DFT results

We ran rev-vdW-DF2 on r2SCAN+rVV10 geometries on one Kr atom in Si$_{46}$N$_{32}$C$_{26}$H$_{28}$ model of a-SiCN:H at 21 at% H (at one cell's bottleneck, in a ring of 6 Si, 3 C and 3 N atoms, centred 1.18 Å from the nearest atom of the undisturbed glass, closest contact Kr to H 2.02 Å) (remark: not checked against measurements; the glass is a bond-switching model) and found that its gas permeation barrier, taken as the maximum insertion energy along the easiest path through the glass with respect to the free gas is 5.77 eV and its bottleneck energy of the easiest diffusion path through the glass, relative to the most stable site is 6.05 eV.